Simulation summary

According to r²SCAN, RuIr8 in I4/mmm (+3% uniaxial strain along [100], other dimensions held) has a mean distance to the nearest neighbour of 2.708 Å, a shortest distance from Ru to its first shell of neighbours of 2.712 Å and a longest distance from Ru to its first shell of neighbours of 2.781 Å.
According to r²SCAN+rVV10, ordered GeSe$_{0.75}$Te$_{0.25}$ in No. 6 (uniaxial ε_[010] = +1.6%, ε$_{⊥}$ = 0) has a mean distance to the nearest neighbour of 2.573 Å, a shortest distance from Se to its first shell of neighbours of 2.534 Å and a longest distance from Se to its first shell of neighbours of 2.601 Å.
At the r²SCAN+rVV10 level, Pt2NiPdSe8 in P-1 (on the lattice of Pt2NiPdS8) shows a mean distance to the nearest neighbour of 2.399 Å and a mean distance from the Se site to its 3 nearest neighbours of 2.439 Å.
At the HSE level, Zr3GeO8 in I-42m (+2.4% shear strain between [001] and [110]) shows a mean distance to the nearest neighbour of 1.936 Å, a shortest distance from Ge to its first shell of neighbours of 1.770 Å and a longest distance from Ge to its first shell of neighbours of 1.772 Å.
At the r²SCAN+D3(BJ) level, C7H4I2Se in P21/m (on the lattice of C7H4Br2Se) shows a mean distance to the nearest neighbour of 1.348 Å and a mean distance from the I site to its first shell of neighbours of 2.099 Å.
According to r²SCAN, TiMnAg$_{6}$ in No. 123 (at the lattice parameters of TiMnPd$_{6}$) has a mean distance to the nearest neighbour of 2.751 Å and a mean distance from the Ag site to its 12 nearest neighbours of 2.760 Å.
At the HSE level, BaCa$_{5}$O$_{6}$ in No. 12 (at the lattice parameters of BaSr$_{5}$O$_{6}$) shows a mean distance to the nearest neighbour of 2.458 Å and a mean distance from the Ca site to its 6 nearest neighbours of 2.590 Å.
At the GGA-PBEsol level, FePd4Zn in P4/mmm (+2.4% shear strain between [110] and [001]) (remark: not the ground state) shows a mean distance to the nearest neighbour of 2.559 Å, a shortest distance from Fe to its first shell of neighbours of 2.552 Å and a longest distance from Fe to its first shell of neighbours of 2.797 Å.